Computed values

bare NiSi(010), in the setting Pnma, whose b is the shortest axis, Cl atom (bonded to Al, and to Ni of the surface) of intact adsorbed AlMeCl2, coverage 0.89 per nm²; RPBE ΔSCF on r2SCAN+rVV10 geometries (remark: its lab check passed, but had no case like this; the thin slab distorts; the surface is metastable, as it has a lower form; at best metastable, as a reacted form is lower); Cl 2p3/2 core-level binding energy (CLBE, Fermi-level reference, aligned to one measured peak): 198.96 eV
bare (111)-oriented rhodium surface, Cl atom (bonded to Si, and to Rh of the surface; one of 2 alike) of intact adsorbed SiMe2Cl2, coverage 1.01 per nm²; PBEsol ΔSCF on r2SCAN+rVV10 geometries (remark: its lab check passed, but had no case like this; at best metastable, as a reacted form is lower); Cl 2p3/2 core-level binding energy (CLBE, Fermi-level reference, aligned to one measured peak): 199.98 eV
Si<sub>0.5</sub>Ge<sub>0.5</sub>(100) passivated with OH on the Si end and H on the Ge end of every dimer, switching sides from one dimer to the next in the row, Cl atom (bonded to H and 3 F) of intact adsorbed ClF3, coverage 0.82 per nm²; PBEsol ΔSCF on r2SCAN+rVV10 geometries (remark: one random arrangement of the alloy; at best metastable, as a reacted form is lower; less sure, as electrons probably drifted into a level that the hole pulls down); BE(Cl 2p3/2) relative to E<sub>vac</sub> of the surface prior to adsorption (single-line experimental calibration): 206.19 eV
bare (110)-oriented tungsten surface, Cl atom (bonded to 3 W of the surface; one of 3 alike) of reacted WOCl4 (split into ClOW (on W) and 3 × Cl (on W)), coverage 0.88 per nm²; RPBE ΔSCF on r2SCAN+rVV10 geometries (remark: its lab check passed, but had no case like this; other products may be lower); Cl 2p3/2 core-level binding energy (CLBE, Fermi-level reference, aligned to one measured peak): 199.58 eV
hydroxylated monoclinic ZrO2(-111), with 4.5 bridging OH per nm², Cl atom (bonded to Si) of intact adsorbed SiHCl3, coverage 0.75 per nm²; HSE06 ΔSCF on r2SCAN+rVV10 geometries (remark: its lab check passed, but had no case like this; at best metastable, as a reacted form is lower; a bond of the surface opens); BE(Cl 2p3/2) relative to E<sub>vac</sub> of the surface prior to adsorption (single-line experimental calibration): 203.14 eV
OH- and H-passivated Si(100)-2×1 (one of each per dimer, OH lining one side of the row and H the other), Cl atom (bonded to Sn; Cl-Sn 2.33 Å; one of 3 alike) of intact adsorbed SnCl4, coverage 0.85 per nm²; HSE06 ΔSCF on r2SCAN+rVV10 geometries (remark: its lab check passed, but had no case like this; the surface is metastable, as it has a lower form; at best metastable, as a reacted form is lower; less sure, as electrons probably drifted into a level that the hole pulls down); BE(Cl 2p3/2) relative to E<sub>vac</sub> of the surface prior to adsorption (single-line experimental calibration): 203.94 eV
clean, symmetrically dimerized (2×1) diamond(100) surface, Cl atom (bonded to Hf, and to C of the surface) of intact adsorbed HfCl4, coverage 0.99 per nm²; r2SCAN ΔSCF on r2SCAN+rVV10 geometries (remark: its lab check passed, but had no case like this; a lower magnetic state wasn't used); BE(Cl 2p3/2) relative to E<sub>vac</sub> of the surface prior to adsorption (single-line experimental calibration): 205.79 eV
bare Cu<sub>2</sub>O(111) surface, Cl atom (bonded to Cu of the surface) of reacted SiHCl3 (split into Cl2HSi (on Cu and O) and Cl (on Cu)), coverage 0.81 per nm²; r2SCAN ΔSCF on r2SCAN+rVV10 geometries (remark: its lab check passed, but had no case like this; another termination may be more stable; the surface is metastable, as it has a lower form; includes a rearrangement of the slab; other products may be lower); BE(Cl 2p3/2) relative to E<sub>vac</sub> of the surface prior to adsorption (single-line experimental calibration): 203.13 eV
clean β-Ga<sub>2</sub>O<sub>3</sub>(010) slab, Cl atom (bonded to O of the surface) of reacted Cl2 (split into Cl (on O) and Cl (on Ga)), coverage 0.73 per nm²; r2SCAN ΔSCF on r2SCAN+rVV10 geometries (remark: its lab check passed, but had no case like this; the surface is metastable, as it has a lower form; other products may be lower; less sure, as electrons probably drifted into a level that the hole pulls down); BE(Cl 2p3/2) relative to E<sub>vac</sub> of the surface prior to adsorption (single-line experimental calibration): 207.28 eV
bare In<sub>0.5</sub>Ga<sub>0.5</sub>As(110) surface, Cl atom (bonded to Hf, and to Ga of the surface) of intact adsorbed HfCl4, coverage 0.69 per nm²; r2SCAN ΔSCF on r2SCAN+rVV10 geometries (remark: its lab check passed, but had no case like this; the alloy is an ordered stand-in); BE(Cl 2p3/2) relative to E<sub>vac</sub> of the surface prior to adsorption (single-line experimental calibration): 203.79 eV
hydroxylated (001) face of anatase-phase TiO<sub>2</sub> bearing 4.7 terminal OH groups per square nanometer, Cl atom (bonded to Si) of intact adsorbed SiHCl3, coverage 0.78 per nm²; HSE06 ΔSCF on r2SCAN+rVV10 geometries (remark: its lab check passed, but had no case like this; the real surface's full reconstruction is left out); BE(Cl 2p3/2) relative to E<sub>vac</sub> of the surface prior to adsorption (single-line experimental calibration): 205.20 eV
bare Ta(110), Cl atom (bonded to 3 Ta of the surface) of reacted ClF3 (split into Cl (on Ta) and 3 × F (on Ta)), coverage 0.81 per nm²; r2SCAN ΔSCF on r2SCAN+rVV10 geometries (remark: its lab check passed, but had no case like this; other products may be lower); Cl 2p3/2 core-level binding energy (CLBE, Fermi-level reference, aligned to one measured peak): 199.67 eV
Ru(0001) with a quarter monolayer of atomic oxygen adsorbed at hcp hollows in a (2×2) arrangement, Cl atom (bonded to Ga, and to Ru of the surface) of intact adsorbed GaCl3, coverage 0.99 per nm²; r2SCAN ΔSCF on r2SCAN+rVV10 geometries (remark: its lab check passed, but had no case like this; at best metastable, as a reacted form is lower); Cl 2p3/2 core-level binding energy (CLBE, Fermi-level reference, aligned to one measured peak): 198.78 eV
bare GaN(10-10) surface, Cl atom (in AlCl2; bonded to Al, and to Ga of the surface) of reacted AlCl3 (split into AlCl2 (on Ga and N) and Cl (on Ga)), coverage 1.01 per nm²; PBEsol ΔSCF on r2SCAN+rVV10 geometries (remark: its lab check passed, but had no case like this; other products may be lower); BE(Cl 2p3/2) relative to E<sub>vac</sub> of the surface prior to adsorption (single-line experimental calibration): 204.61 eV
bare, unpassivated (001) surface of the monoclinic polymorph of HfO<sub>2</sub>, Cl atom (bonded to Si; one of 2 alike) of intact adsorbed SiCl4, coverage 0.95 per nm²; PBEsol ΔSCF on r2SCAN+rVV10 geometries (remark: its lab check passed, but had no case like this; the surface is metastable, as it has a lower form; at best metastable, as a reacted form is lower); BE(Cl 2p3/2) relative to E<sub>vac</sub> of the surface prior to adsorption (single-line experimental calibration): 203.26 eV
bare C54-phase TiSi<sub>2</sub>(001), Cl atom (bonded to Ti of the surface; one of 3 alike) of reacted GaCl3 (split into Ga (on Si) and 3 × Cl (on Ti)), coverage 0.64 per nm²; r2SCAN ΔSCF on r2SCAN+rVV10 geometries (remark: its lab check passed, but had no case like this; the thin slab distorts; the surface is metastable, as it has a lower form; other products may be lower); Cl 2p3/2 core-level binding energy (CLBE, Fermi-level reference, aligned to one measured peak): 198.31 eV